Simulation summary

When the (01-11) surface of Cu2GaCrO4 (space group P-3m1) (ending in half a plane of Cr over O, from the bulk band edges) is calculated with r2SCAN+U, the electron affinity is 2.62 eV. We ran DFT (r2SCAN) on the (100) surface of orthorhombic LaRhO3 (2 O termination above La, from the bulk band edges) and found that its electron affinity is 3.63 eV. We ran hybrid DFT (HSE06) on the (010) surface of Cu2CdGeSe3S (space group Cm) (CuSe termination above CdGeSeS, from the bulk band edges) and found that its electron affinity is 4.84 eV. We ran r2SCAN+U on the (01-15) surface of BaNi3V2O8(OH)2 (space group R-3m) (ending in half a plane of Ni over 2 O and OH, from the bulk band edges) and found that its electron affinity is 3.19 eV. We ran hybrid DFT (HSE06) on the (0001) surface of LiMg2RuH7 (space group P63/mmc) (ending in 3 H over Mg, from the bulk band edges) and found that its electron affinity is 1.72 eV. When the (100) surface of Sr2CoNbO6 (space group Fm-3m) (ending in CoNbO4 over Sr2O2, from the bulk band edges) is calculated with hybrid DFT (HSE06), the electron affinity is 3.31 eV. We ran hybrid DFT (HSE06) on the (010) surface of V2Te2O9 (space group Fdd2) (ending in O over O and V, from the bulk band edges) and found that its electron affinity is 5.69 eV. When the (010) surface of BaCaMgSbAs (space group Cmc21) (Ba termination above Sb, from the bulk band edges) is calculated with hybrid DFT (HSE06), the electron affinity is 2.04 eV. We ran DFT (r2SCAN) on the (001) surface of NdCuW2O8 (space group P-1) (a half-occupied layer of Cu termination above O, from the bulk band edges) (remark: 4f levels left out) and found that its electron affinity is 4.77 eV. When the (110) surface of Bi3AlO6 (space group Cmc21) (O termination above Bi, O and Al, from the bulk band edges) is calculated with hybrid DFT (HSE06), the electron affinity is 2.50 eV. We ran hybrid DFT (HSE06) on the (112) surface of Ag2CuAsO4 (space group P1) (a half-occupied layer of O termination above O, O and O, from the bulk band edges) and found that its electron affinity is 5.15 eV. When the (011) surface of wolframite-type ZnWO4 (O termination above Zn, from the bulk band edges) is calculated with hybrid DFT (HSE06), the electron affinity is 3.38 eV. When the (1-10) surface of Na2ZrGe2O7 (space group P-1) (O termination above O and Na, from the bulk band edges) is calculated with hybrid DFT (HSE06), the electron affinity is 1.92 eV. When the (100) surface of Zn2Sn2AsP3 (space group C2) (ending in half a plane of P over ZnSn, from the bulk band edges) is calculated with hybrid DFT (HSE06), the electron affinity is 4.14 eV. When the (11-20) surface of low-pressure Mg3BN3 (Mg3BN3 termination above Mg3BN3, from the bulk band edges) is calculated with DFT (r2SCAN), the electron affinity is 2.50 eV. We ran hybrid DFT (HSE06) on the (001) surface of Ba6Bi2Te3O18 (space group Immm) (ending in 2 O over BiTeO2, from the bulk band edges) and found that its electron affinity is 3.31 eV. We ran hybrid DFT (HSE06) on the (100) surface of TlZnPO4 (space group P21) (Tl termination above O, from the bulk band edges) and found that its electron affinity is 1.81 eV. When the (010) surface of C18H20CuN4O6 (space group P-1) (H termination above O (out of COH), N, H, C, CH (out of COH), CH, C and C, from the bulk band edges) is calculated with r2SCAN+rVV10, the electron affinity is 3.13 eV. When the (001) surface of CuNbO3 (space group P21/c) (a half-occupied layer of Cu2O2 termination above 2 O, Nb, Nb, 2 O and Cu2O2, from the bulk band edges) is calculated with DFT (r2SCAN), the electron affinity is 4.55 eV. When the (100) surface of pyrite PtN2 (N termination above Pt, from the bulk band edges) is calculated with DFT (r2SCAN), the electron affinity is 3.96 eV. When the (110) surface of CaMgSi2O6 diopside (O (out of SiO2) termination above SiO (out of SiO2) and O, from the bulk band edges) is calculated with DFT (r2SCAN), the electron affinity is 2.60 eV. We ran r2SCAN+rVV10 on the (221) surface of AgGaTeS (space group Cc) (AgGa2Te2S termination above S, from the bulk band edges) and found that its electron affinity is 4.46 eV. We ran hybrid DFT (HSE06) on the (10-1) surface of Ba5CaTe6 (space group C2/m) (Te termination above Ba5CaTe4, from the bulk band edges) and found that its electron affinity is 2.48 eV. We ran DFT (r2SCAN) on the (110) surface of Ag2CdSiSeS3 (space group Cm) (a half-occupied layer of Cd termination above S, from the bulk band edges) and found that its electron affinity is 4.44 eV. When the (0001) surface of BaTa2V2O11 (space group R-3m) (ending in half a plane of Ba over O, from the bulk band edges) is calculated with hybrid DFT (HSE06), the electron affinity is 2.22 eV. We ran hybrid DFT (HSE06) on the (10-2) surface of Na3AlS3 (space group P21/c) (ending in Na over Na and 2 S, from the bulk band edges) and found that its electron affinity is 0.76 eV. When the (110) surface of BaTeF6 (space group Fdd2) (2 F (out of 3 F) termination above a half-occupied layer of F, a half-occupied layer of Te, BaF, F, F, a half-occupied layer of F, F (out of 3 F) and 2 F, from the bulk band edges) is calculated with DFT (r2SCAN), the electron affinity is 2.78 eV. We ran hybrid DFT (HSE06) on the (201) surface of Sr2MnTe2F2 (space group P-4m2) (ending in Sr over half a plane of F and Te, from the bulk band edges) and found that its electron affinity is 0.56 eV. We ran DFT (r2SCAN) on the (10-11) surface of K2SrNb6Cl18 (space group R-3) (ending in Cl over Sr, from the bulk band edges) and found that its electron affinity is 4.04 eV. We ran r2SCAN+rVV10 on the (001) surface of Ba3AlAs3 (space group Cmce) (Ba termination above 2 Ba, from the bulk band edges) and found that its electron affinity is 2.10 eV. We ran hybrid DFT (HSE06) on the (110) surface of CuGaTeSe (space group Cc) (Cu termination above Te, from the bulk band edges) and found that its electron affinity is 3.97 eV. When the (100) surface of CrF5 (space group Pbcm) (F termination above 2 F, from the bulk band edges) is calculated with hybrid DFT (HSE06), the electron affinity is 7.82 eV.